At the r2SCAN level, Co3Ni4Ga5 (P-3m1) shows a volume of 11.8 Å³/atom.

At the r2SCAN level, KTlZnB2O5 (P-1) shows a volume of 15.1 Å³/atom.

At the HSE06 level, AcNbO4 (I-4) shows a theoretical band gap of 5.80 eV.

According to the study of a defect in DD-RSH-CAM (with r2SCAN's lattice and size correction), a missing S atom in Li2BaS2 (I4/mmm) has a defect's deepest level by DD-RSH-CAM, from the nearer band edge of 1.23 eV and an anion vacancy's donor level below the conduction-band bottom, by DD-RSH-CAM of 0.56 eV.

According to optB86b-vdW, GeS (P-3c1) has an energy of formation of -0.30 eV/atom. Experimentally, GeS (Pnma) has a formation enthalpy of -69 kJ/mol, or -0.358 eV/atom (298 K).

According to r2SCANh, AgIn8Al7O24 (P-6m2) has a theoretical band gap with spin-orbit coupling of 1.68 eV, a density of 6.03 g/cm³ and an energy above competing phases of 65 meV/atom.

According to r2SCAN, Ti3C (P-6m2) has a density of 4.52 g/cm³, an energy above competing phases of 50 meV/atom, a cohesive energy of 5.93 eV/atom and a states at Fermi level of 0.64 per eV per atom.

According to r2SCAN, KCaBiF6 (Cmcm) has a net moment of 0.00 μB/atom.